Compound; Space group; System; Theory; Remark; E_surf [J/m2]
WTa; P-1; (010)-oriented surface, 10.5 Å film; PET-OMat-S (machine-learned potential); -; 3.11
Ga3Rh2Ru; P-3m1; (10-10)-oriented surface, 11.0 Å film; PBEsol; -; 2.15
Fr4OCl2; I4/mmm; (100)-oriented surface, 14.5 Å film; r2SCAN+D4; -; 0.13
AgCsTeCl6; P312; (11-20)-oriented surface, 3.5 Å film; SevenNet-l3i5 (machine-learned potential); -; 0.12
Zr2Si; P-62m; (10-10)-oriented surface, 6.3 Å film; PET-OMAD-S (machine-learned potential); -; 1.93
BiGaO4; Cmmm; (010)-oriented surface, 10.1 Å film; SCAN; doubtful: it includes the strain energy of another functional's geometry; 0.75
In2AlF6; C2/m; (010) surface, 14.5 Å film; SevenNet-l3i5 (machine-learned potential); -; 0.12
Zn2Hg2SeTe3; P3m1; (11-20)-oriented surface, 4.4 Å film; r2SCAN; -; 0.16